Relaxed structures from a DFT study of Ni on Ga's site at the Ga core of the perfect 60° dislocation in GaP (F-43m)

They can include metastable forms and reference structures, such as a clean host or a free molecule. Learned potentials proposed many of the starting structures, and made any amorphous part.

The defect in the dipole's cell (Ga287NiP288, net moment 1 μB), relaxed in r2SCAN:
576
Lattice="18.2202 -18.9769 -0.8794 21.7806 18.9769 0.4988 0 0 15.4207" pbc="T T T"
P 23.917 -0.408 -0.207
P 22.134 -3.56 0
Ga 17.625 -2.765 -0.015
Ga 24.353 -2.757 0.007
P 20.071 -6.72 0.145
Ga 22.289 -5.931 0.124
P 15.474 -3.602 0.069
P 19.841 -16.212 0.196
Ga 22.134 -15.415 0.194
P 22.293 -13.042 0.22
Ga 24.568 -12.284 0.236
Ga 17.859 -12.249 0.25
P 17.904 -9.887 0.248
P 24.617 -9.887 0.213
Ga 20.121 -9.087 0.205
P 26.872 -6.664 0.185
Ga 15.639 -5.949 0.204
Ga 29.122 -5.787 0.244
P 29.14 -3.337 0.158
Ga 15.476 -15.416 0.261
P 15.64 -13.058 0.31
Ga 26.871 -9.086 0.25
P 10.659 -0.655 0.266
Ga 13.53 -9.113 0.363
P 13.473 -6.786 0.364
Ga 11.184 -2.924 0.388
Ga 31.545 -2.665 0.443
P 11.334 -9.886 0.487
Ga 9.107 -6.129 0.592
P 38.863 -0.419 0.644
P 6.884 -6.784 0.696
P 9.095 -3.842 0.711
P 32.022 -0.311 0.701
Ga 34.451 0.458 0.715
Ga 4.976 -2.75 0.846
P 35.02 2.772 0.829
Ga 33.132 6.781 0.93
P 5.512 -0.431 1.039
Ga 7.863 0.297 1.047
Ga 1.152 0.421 1.015
Ga 30.955 3.812 0.99
P 30.916 6.11 1.035
P 8.486 2.629 1.109
P 28.798 3.02 1.116
Ga 28.671 9.88 1.128
Ga 10.911 3.315 1.231
P 10.88 5.771 1.21
Ga 26.509 6.801 1.204
P 13.132 9.08 1.229
P 26.466 9.127 1.219
P 24.347 5.946 1.306
Ga 13.126 6.655 1.28
P 19.874 9.08 1.329
Ga 15.385 9.879 1.301
Ga 22.091 9.884 1.307
P 22.144 12.246 1.336
P 15.443 12.275 1.306
Ga 24.36 13.065 1.299
P 15.628 2.727 1.409
Ga 17.843 3.543 1.437
Ga 24.485 3.595 1.363
P 17.698 5.915 1.357
Ga 19.915 6.713 1.354
Ga 17.715 13.038 1.35
P 17.9 15.408 1.413
P 24.527 15.421 1.378
Ga 20.187 16.213 1.422
P 13.868 -0.51 1.497
P 22.334 2.75 1.451
Ga 16.02 0.369 1.591
P 20.554 -0.419 1.677
P 27.392 -0.308 1.711
Ga 22.729 0.403 1.665
Ga 29.439 0.851 1.674
P 18.766 -3.57 1.934
Ga 20.955 -2.769 1.898
P 25.592 -3.502 1.974
Ga 14.349 -2.808 1.978
Ga 27.851 -2.659 2.031
Ga 18.774 -15.407 2.13
Ga 21.19 -12.246 2.148
P 21.243 -9.873 2.134
Ga 23.484 -9.088 2.13
P 16.747 -6.741 2.132
P 23.454 -6.703 2.067
Ga 18.938 -5.931 2.064
Ga 25.692 -5.892 2.09
P 16.522 -16.232 2.167
P 18.947 -13.042 2.169
P 27.996 -9.922 2.196
Ga 16.806 -9.095 2.181
P 30.262 -6.622 2.206
Ga 14.584 -12.249 2.253
P 14.609 -9.905 2.277
Ga 12.373 -6.026 2.308
Ga 32.544 -5.868 2.345
P 12.257 -3.707 2.294
Ga 10.23 -9.154 2.437
P 32.68 -3.47 2.387
P 10.203 -6.85 2.493
Ga 35.031 -2.745 2.46
Ga 5.843 -5.968 2.647
P 35.515 -0.407 2.593
Ga 37.82 0.406 2.574
Ni 31.557 0.674 2.576
P 5.928 -3.631 2.748
Ga 8.141 -2.971 2.678
Ga 34.021 3.625 2.78
P 34.154 5.96 2.843
P 2.191 -0.4 2.934
P 31.828 2.848 2.904
P 8.759 -0.704 3
Ga 4.489 0.409 2.963
P 5.004 2.748 2.998
Ga 7.36 3.471 3.031
P 7.463 5.869 3.05
Ga 29.812 6.836 2.981
P 29.777 9.144 3.033
Ga 27.688 3.733 3.075
P 27.624 6.052 3.106
Ga 9.749 6.622 3.118
Ga 12.007 9.92 3.137
P 12.174 2.61 3.196
P 14.305 5.885 3.229
Ga 23.236 6.735 3.237
P 16.518 9.082 3.236
P 23.188 9.09 3.226
Ga 25.381 9.911 3.16
P 25.412 12.251 3.21
Ga 12.621 0.24 3.315
P 25.601 2.796 3.29
Ga 14.411 3.494 3.296
P 21.044 5.921 3.285
Ga 16.543 6.698 3.271
Ga 18.758 9.87 3.256
P 18.82 12.241 3.274
Ga 21.061 13.043 3.272
P 21.25 15.406 3.338
Ga 23.499 16.238 3.32
P 19.012 2.749 3.386
Ga 21.2 3.56 3.361
P 17.206 -0.425 3.564
P 23.929 -0.405 3.61
Ga 19.383 0.394 3.562
Ga 26.088 0.481 3.553
Ga 17.624 -2.766 3.839
P 15.474 -3.603 3.924
P 22.134 -3.559 3.854
Ga 24.352 -2.754 3.856
P 19.843 -16.211 4.048
Ga 22.135 -15.414 4.047
P 20.072 -6.718 3.999
P 26.881 -6.653 4.042
Ga 22.29 -5.929 3.978
P 29.165 -3.306 4.023
Ga 15.489 -15.411 4.104
P 22.295 -13.041 4.074
Ga 24.569 -12.281 4.09
Ga 17.863 -12.246 4.103
P 17.906 -9.885 4.103
P 24.621 -9.883 4.067
Ga 20.123 -9.086 4.059
Ga 26.875 -9.078 4.105
Ga 15.638 -5.95 4.059
Ga 29.132 -5.763 4.104
P 10.659 -0.654 4.122
P 15.647 -13.054 4.164
Ga 13.527 -9.114 4.218
P 13.471 -6.787 4.218
Ga 11.183 -2.924 4.244
P 11.33 -9.889 4.344
Ga 31.591 -2.552 4.292
Ga 9.106 -6.129 4.447
P 38.867 -0.418 4.487
P 32.122 -0.187 4.497
Ga 34.487 0.453 4.524
P 6.884 -6.783 4.551
P 9.094 -3.841 4.566
Ga 4.976 -2.75 4.7
P 35.044 2.769 4.67
Ga 30.915 3.813 4.829
Ga 33.117 6.777 4.789
P 5.512 -0.431 4.893
Ga 7.864 0.297 4.902
Ga 1.155 0.421 4.865
P 30.897 6.11 4.889
P 8.486 2.629 4.964
P 28.763 3.004 4.996
Ga 26.508 6.802 5.046
Ga 28.67 9.881 4.982
Ga 10.912 3.316 5.086
P 10.881 5.772 5.066
Ga 13.127 6.656 5.135
P 13.132 9.082 5.084
P 26.465 9.127 5.07
Ga 24.482 3.593 5.212
P 17.698 5.915 5.21
P 24.347 5.944 5.158
Ga 19.916 6.712 5.208
P 19.875 9.08 5.183
Ga 15.385 9.882 5.153
Ga 22.091 9.885 5.16
P 22.144 12.247 5.19
P 15.444 12.28 5.154
Ga 17.717 13.042 5.202
Ga 24.36 13.066 5.153
P 24.527 15.422 5.232
P 15.628 2.727 5.263
P 22.331 2.75 5.3
Ga 17.843 3.543 5.289
P 17.9 15.411 5.259
Ga 20.189 16.214 5.273
P 13.868 -0.51 5.352
Ga 16.019 0.369 5.445
P 20.557 -0.419 5.522
Ga 22.734 0.404 5.495
P 27.197 -0.341 5.556
P 18.766 -3.568 5.788
P 25.58 -3.514 5.828
Ga 14.349 -2.808 5.833
Ga 20.954 -2.768 5.751
P 23.45 -6.708 5.922
Ga 18.94 -5.929 5.919
Ga 25.686 -5.899 5.945
Ga 27.834 -2.661 5.878
Ga 29.101 0.876 5.859
P 16.529 -16.23 6.017
Ga 18.778 -15.406 5.983
P 18.949 -13.042 6.023
Ga 21.191 -12.246 6.002
P 21.242 -9.874 5.989
Ga 16.811 -9.089 6.036
Ga 23.483 -9.091 5.985
P 16.749 -6.737 5.986
Ga 14.599 -12.232 6.106
P 14.616 -9.893 6.132
P 27.997 -9.919 6.051
P 30.266 -6.616 6.06
P 12.257 -3.707 6.149
Ga 12.373 -6.026 6.162
Ga 32.548 -5.861 6.189
P 32.698 -3.46 6.225
Ga 10.228 -9.152 6.293
P 10.202 -6.848 6.348
Ga 35.046 -2.741 6.313
P 35.54 -0.406 6.425
Ga 37.835 0.407 6.422
Ga 5.843 -5.967 6.503
Ga 8.14 -2.97 6.534
P 5.927 -3.63 6.604
Ga 31.393 0.715 6.559
Ga 34.101 3.655 6.622
P 31.9 2.987 6.741
P 34.177 5.982 6.695
P 2.192 -0.399 6.787
Ga 4.488 0.41 6.818
Ga 29.803 6.842 6.835
P 8.758 -0.703 6.856
P 5.004 2.749 6.852
Ga 7.36 3.472 6.885
Ga 27.652 3.769 6.921
P 7.464 5.871 6.904
P 29.774 9.149 6.889
P 27.608 6.078 6.966
Ga 9.75 6.624 6.973
Ga 12.009 9.924 6.992
Ga 25.38 9.912 7.012
P 12.175 2.611 7.051
P 14.306 5.885 7.084
P 21.044 5.921 7.139
Ga 16.544 6.698 7.125
Ga 23.235 6.736 7.089
P 16.519 9.083 7.088
P 23.187 9.091 7.08
Ga 18.759 9.87 7.11
P 18.82 12.242 7.127
P 25.411 12.252 7.064
Ga 21.062 13.043 7.127
Ga 12.622 0.24 7.17
P 19.011 2.749 7.24
P 25.578 2.801 7.152
Ga 14.413 3.494 7.152
Ga 21.198 3.559 7.213
P 21.25 15.407 7.191
Ga 23.499 16.238 7.174
P 17.207 -0.425 7.417
Ga 19.384 0.395 7.412
Ga 25.993 0.475 7.425
P 23.863 -0.416 7.477
P 22.126 -3.565 7.709
Ga 17.624 -2.766 7.694
Ga 24.342 -2.76 7.71
Ga 22.287 -5.934 7.833
P 15.473 -3.602 7.779
P 19.845 -16.211 7.903
Ga 22.136 -15.414 7.902
P 22.296 -13.041 7.929
Ga 24.57 -12.281 7.945
P 24.621 -9.883 7.922
Ga 20.123 -9.088 7.914
P 20.069 -6.721 7.855
P 26.88 -6.654 7.896
Ga 15.638 -5.949 7.914
P 29.168 -3.298 7.877
Ga 15.504 -15.414 7.962
P 15.651 -13.055 8.018
Ga 17.866 -12.247 7.958
P 17.907 -9.886 7.958
Ga 26.876 -9.078 7.96
Ga 29.133 -5.762 7.958
P 10.659 -0.653 7.978
Ga 13.528 -9.112 8.073
P 13.472 -6.785 8.074
Ga 11.184 -2.923 8.099
P 11.331 -9.888 8.198
Ga 31.621 -2.632 8.166
Ga 9.106 -6.128 8.302
P 38.873 -0.417 8.343
P 6.883 -6.781 8.407
P 9.095 -3.84 8.421
P 32.263 -0.316 8.423
Ga 34.564 0.427 8.384
P 35.064 2.762 8.525
Ga 4.974 -2.75 8.557
Ga 33.122 6.778 8.641
Ga 1.158 0.422 8.72
Ga 30.903 3.829 8.692
P 30.896 6.121 8.743
P 5.508 -0.43 8.75
Ga 7.861 0.298 8.758
P 8.485 2.63 8.819
P 28.745 3.023 8.833
Ga 28.668 9.883 8.839
Ga 10.911 3.316 8.941
P 10.881 5.772 8.92
Ga 26.497 6.815 8.907
P 13.133 9.082 8.938
P 26.461 9.137 8.928
P 24.34 5.949 9.016
Ga 13.127 6.656 8.989
P 19.875 9.081 9.038
Ga 15.386 9.883 9.004
Ga 22.092 9.885 9.016
P 22.143 12.248 9.046
P 15.445 12.28 9.003
Ga 24.36 13.065 9.009
P 15.631 2.727 9.119
Ga 17.846 3.543 9.146
Ga 24.466 3.599 9.07
P 17.7 5.915 9.066
Ga 19.918 6.712 9.064
Ga 17.718 13.041 9.057
P 17.906 15.41 9.114
P 24.525 15.422 9.089
Ga 20.193 16.216 9.129
P 13.872 -0.509 9.207
P 22.319 2.751 9.159
Ga 16.024 0.37 9.301
P 20.534 -0.423 9.384
P 27.167 -0.341 9.401
Ga 22.701 0.404 9.364
P 18.762 -3.572 9.644
Ga 20.949 -2.771 9.607
Ga 29.072 0.879 9.642
P 25.576 -3.516 9.682
Ga 14.35 -2.808 9.688
Ga 27.829 -2.659 9.73
Ga 18.784 -15.406 9.841
P 21.243 -9.875 9.844
Ga 23.483 -9.092 9.84
P 16.747 -6.739 9.842
P 23.449 -6.71 9.777
Ga 18.937 -5.931 9.774
Ga 25.685 -5.901 9.8
P 16.538 -16.231 9.877
P 18.951 -13.042 9.879
Ga 21.192 -12.247 9.858
P 27.996 -9.922 9.906
Ga 16.81 -9.091 9.89
P 30.265 -6.623 9.914
Ga 14.599 -12.236 9.959
P 14.615 -9.896 9.986
Ga 12.373 -6.025 10.018
P 12.257 -3.706 10.005
Ga 10.229 -9.151 10.147
Ga 32.553 -5.889 10.052
P 32.71 -3.503 10.099
P 10.203 -6.848 10.203
Ga 35.056 -2.754 10.173
P 35.572 -0.419 10.3
Ga 37.854 0.404 10.288
Ga 5.843 -5.968 10.36
Ga 8.14 -2.97 10.389
Ga 31.356 0.697 10.364
P 5.927 -3.63 10.459
Ga 34.1 3.648 10.468
P 34.176 5.976 10.546
P 2.183 -0.397 10.65
P 31.899 2.966 10.58
P 8.758 -0.704 10.711
Ga 4.483 0.41 10.676
P 5.001 2.748 10.709
Ga 7.358 3.471 10.742
Ga 29.804 6.845 10.692
P 29.775 9.151 10.746
Ga 27.642 3.779 10.77
P 7.462 5.869 10.76
P 27.607 6.086 10.819
Ga 9.749 6.621 10.828
Ga 12.007 9.918 10.846
P 12.175 2.61 10.906
P 14.306 5.885 10.939
P 16.518 9.083 10.942
P 23.187 9.091 10.938
Ga 25.379 9.913 10.874
P 25.411 12.253 10.922
Ga 12.622 0.24 11.025
P 25.574 2.804 11.005
Ga 14.413 3.493 11.007
P 21.044 5.922 10.998
Ga 16.544 6.698 10.979
Ga 23.235 6.737 10.95
Ga 18.759 9.872 10.966
P 18.818 12.245 10.984
Ga 21.06 13.045 10.984
Ga 23.497 16.239 11.032
P 19.011 2.749 11.101
Ga 21.199 3.56 11.077
P 21.247 15.41 11.051
P 17.208 -0.424 11.279
P 23.854 -0.418 11.333
Ga 19.385 0.395 11.28
Ga 25.98 0.478 11.278
P 15.474 -3.603 11.635
P 22.123 -3.566 11.564
Ga 17.624 -2.766 11.551
Ga 24.339 -2.762 11.565
P 20.068 -6.722 11.71
Ga 22.285 -5.935 11.688
P 29.163 -3.307 11.727
P 19.84 -16.211 11.765
Ga 15.501 -15.416 11.816
Ga 22.133 -15.415 11.761
P 22.294 -13.042 11.786
Ga 24.568 -12.283 11.802
Ga 17.865 -12.248 11.813
P 17.906 -9.887 11.813
P 24.619 -9.885 11.778
Ga 20.122 -9.089 11.769
Ga 26.874 -9.082 11.815
P 26.878 -6.658 11.75
Ga 15.638 -5.95 11.769
Ga 29.13 -5.771 11.811
P 10.66 -0.653 11.832
P 15.65 -13.057 11.872
Ga 13.528 -9.114 11.928
P 13.472 -6.786 11.929
Ga 11.184 -2.923 11.954
Ga 31.61 -2.651 12.016
P 11.331 -9.89 12.051
Ga 9.107 -6.128 12.158
P 38.857 -0.416 12.222
P 32.244 -0.329 12.229
Ga 34.549 0.427 12.232
P 6.884 -6.783 12.264
P 9.095 -3.841 12.277
Ga 4.975 -2.75 12.412
P 35.06 2.759 12.374
Ga 30.91 3.815 12.538
Ga 33.123 6.775 12.494
P 5.509 -0.431 12.604
Ga 7.862 0.297 12.613
Ga 1.149 0.422 12.588
P 30.9 6.11 12.594
P 8.485 2.629 12.674
P 28.746 3.025 12.668
Ga 28.671 9.881 12.697
Ga 10.911 3.314 12.796
P 10.88 5.77 12.775
Ga 13.127 6.653 12.844
Ga 26.504 6.809 12.769
P 13.133 9.078 12.793
P 26.464 9.132 12.787
Ga 24.48 3.596 12.935
P 17.697 5.916 12.922
P 24.345 5.947 12.876
Ga 19.915 6.713 12.92
P 19.874 9.081 12.894
Ga 15.387 9.874 12.864
Ga 22.09 9.886 12.872
P 22.142 12.248 12.902
P 15.447 12.267 12.868
Ga 17.716 13.038 12.918
Ga 24.359 13.066 12.865
P 24.526 15.422 12.944
P 15.629 2.727 12.975
P 22.33 2.75 13.021
Ga 17.844 3.544 13.003
P 17.9 15.41 12.985
Ga 20.188 16.216 12.991
P 13.869 -0.51 13.063
P 27.161 -0.354 13.243
Ga 16.02 0.37 13.158
Ga 22.731 0.406 13.238
P 20.555 -0.418 13.251
P 18.766 -3.569 13.5
P 25.572 -3.521 13.535
Ga 14.35 -2.808 13.544
Ga 20.954 -2.768 13.466
Ga 29.055 0.876 13.45
P 23.446 -6.712 13.631
Ga 18.939 -5.93 13.63
Ga 27.824 -2.673 13.581
P 16.516 -16.231 13.741
Ga 18.77 -15.408 13.701
P 18.944 -13.043 13.736
Ga 21.188 -12.249 13.714
P 21.24 -9.876 13.7
Ga 16.81 -9.091 13.745
Ga 23.481 -9.094 13.696
P 16.748 -6.739 13.697
Ga 25.682 -5.906 13.654
Ga 14.596 -12.238 13.813
P 14.615 -9.898 13.841
P 27.995 -9.924 13.761
P 30.263 -6.63 13.768
Ga 12.374 -6.026 13.873
Ga 32.548 -5.892 13.91
P 12.257 -3.707 13.86
Ga 10.231 -9.154 14.002
P 32.691 -3.502 13.96
Ga 35.031 -2.75 14.037
P 10.203 -6.85 14.058
Ga 5.843 -5.967 14.214
Ga 8.14 -2.97 14.244
P 35.49 -0.406 14.189
Ga 37.809 0.407 14.161
Ga 31.343 0.681 14.159
P 5.928 -3.63 14.314
Ga 34.094 3.643 14.318
P 31.898 2.946 14.431
P 34.174 5.973 14.4
P 2.191 -0.4 14.504
Ga 4.488 0.409 14.531
Ga 29.816 6.833 14.549
P 8.758 -0.704 14.566
P 5.003 2.748 14.565
Ga 7.359 3.471 14.597
Ga 27.674 3.76 14.633
P 7.462 5.869 14.615
P 29.779 9.142 14.602
P 27.621 6.071 14.679
Ga 9.748 6.62 14.683
Ga 12.007 9.914 14.7
Ga 25.38 9.911 14.73
P 12.174 2.61 14.761
P 14.305 5.885 14.795
Ga 16.543 6.697 14.837
Ga 23.235 6.737 14.806
P 16.518 9.081 14.802
P 23.187 9.091 14.793
Ga 18.758 9.869 14.822
P 18.819 12.241 14.841
P 25.412 12.252 14.777
Ga 21.061 13.043 14.84
Ga 12.621 0.24 14.88
P 25.601 2.795 14.867
Ga 14.411 3.493 14.862
Ga 21.2 3.56 14.932
P 21.044 5.922 14.853
P 21.25 15.406 14.906
Ga 23.499 16.238 14.887
P 19.012 2.75 14.955
P 17.207 -0.424 15.133
Ga 19.383 0.395 15.134
Ga 26.068 0.477 15.173
